DFT results

| Compound | Symmetry | System | Theory | Remark | Result |
|---|---|---|---|---|---|
| La3Pt4Ge2 | C2/m | - | GGA-PBEsol | - | K0 104 GPa |
| cubic Mg2VO4 | Fd-3m | Na-on-Mg substitution (Na_Mg), substitution level 1/8 | HSE06 | doubtful: the cell's symmetry or starting geometry may have kept it from a lower structure | electronic density of states near the Fermi level (within about 0.4 eV) 0.067 states/eV per atom; largest local magnetic moment (spin contribution) 0.792 Bohr magnetons |
| tetragonal TiRuZn | I4mm | neutral vacancy on the Ru sublattice (V_Ru), 27-atom supercell, elemental reference states | GGA-PBEsol | - | energy of formation 2.16 eV |
| Mg2AgInSe4 | Cm | Cu substituting for Ag, 1 in 4 | HSE06 | doubtful: it includes the strain energy of another functional's geometry | substitution energy E_sub -0.17 eV |
| orthorhombic BeZnTe2 | Pmn21 | - | GGA-PBEsol | - | atomic volume 24.9 Å³ per atom |
| hexagonal Zr2BTe | P63/mmc | neutral vacancy on the Zr sublattice (V_Zr), 32-atom supercell, elemental reference states | PET-OMat-S (machine-learned potential) | - | energy of formation 4.93 eV |
| tetragonal Pd12Zn3Bi | P4/mmm | Cu-on-Zn substitution (Cu_Zn) (site 2 of 2), substitution level 1/6 | AM05 | doubtful: it includes the strain energy of another functional's geometry | substitution energy E_sub 1.14 eV |
| MoSi2-type Cr2Al | - | Nb-on-Al substitution (Nb_Al), substitution level 1/9 | r²SCAN | - | length of lattice vector a 2.930 Å; unit-cell parameter c 8.745 Å; mean dopant–neighbour distance over the 14 closest atoms 2.738 Å; ΔV/V (per-atom volumes) 1.341 % |
| orthorhombic LaRu2GeN | Cmcm | - | r²SCAN | - | calculated Eg 0.00 eV |
| trigonal Pb2SnSe2Te | P-3m1 | - | r²SCAN | - | length of lattice vector a 4.415 Å; unit-cell parameter c 10.81 Å |
| monoclinic Au5Cu2(001) slab | C2/c | film thickness 10.9 Å | r²SCAN | doubtful: the cells may differ in a second way, such as a distortion that only some of them made, so their differences needn't come from the stated change | E_vac − EF 4.97 eV |
| CaMgInZn4 | I-4m2 | - | LDA | - | electronic density of states near the Fermi level (within about 0.4 eV) 0.369 states/eV per atom |